{"formula": "LiBaBO₃", "sg": "P2₁/c, monoclinic", "case": "Ge on the B site (Ge_B), 1 in 8", "xc": "SCAN+rVV10", "net spin moment of the cell [μB]": 1, "largest spin moment on one atom [μB]": 0.267}
{"formula": "Sc₅Ir₄Ga", "sg": "P4/mmm, tetragonal", "case": "neutral Sc on the Ir site (Sc_Ir) (site 1 of 2), 40-atom cell", "xc": "SOGGA11", "remark": "doubtful", "net spin moment of the cell [μB]": 0.232, "largest spin moment on one atom [μB]": 0.099}